FeNiAs4 (110) surface in P2/m, monoclinic by RPBE → adsorption energy of N by RPBE 1.36 eV
La2PI2 in P-3m1, trigonal, species: Li by r2SCAN+D4 → energy given off on taking up solid Li 0.41 eV per Li atom, mass that the first step takes up as Li 1.2 %
Tl3F5 in Pnma, orthorhombic by r²SCAN → shear modulus 12 GPa, Young's modulus 33 GPa
Pd15P2 (21-31) surface in R-3, rhombohedral by r²SCAN → surface energy 1.54 J/m2
RbZnCl3 in P21, monoclinic by r²SCAN → bulk modulus 11 GPa
Mg3RuO6 in R3, neutral O vacancy by r²SCAN → change of the net moment by a vacancy 2 μB
Ba4MgTa10O30 in Imm2, orthorhombic by HSE → formation energy -3.07 eV/atom
RbHgI3 in P21/c by HSE → calculated band gap 3.08 eV